formula; symmetry; case; method; result
PbGe3; P-4m2, #115; under biaxial strain of -1% in the (110) plane; MGGAC; near-Fermi-level density of states (DOS, window half-width ≈ 0.2 eV) 0.016 states/eV per atom
V2PdSi2; P4/mbm, #127; -; PBEsol; near-Fermi-level density of states (DOS, window half-width ≈ 0.2 eV) 0.836 states/eV per atom
Mo4NbN4; I4/m; -; PBEsol; near-Fermi-level density of states (DOS, window half-width ≈ 0.2 eV) 0.379 states/eV per atom
Sc4Co3; R-3m, #166; lattice parameters set to Sc4Ir3 values; PBEsol; "near-Fermi-level density of states (DOS, window half-width ≈ 0.2 eV) 0.699 states/eV per atom; shear modulus (VRH average) 29.79 GPa; E_VRH 77.08 GPa; c11 105.1 GPa; c12 40.02 GPa; c13 49.20 GPa"